r2SCAN meta-GGA predicts that a (010) slab of Mg₂Cu (space group Fddd) (terminated by Mg over Mg₂Cu₂) has a work function of 3.79 eV. r2SCAN meta-GGA predicts that a (001) slab of NbFeAs (space group Pnma) (terminated by Fe over As) has a moment within spheres of topmost atoms (Fe) of 2.99 μB.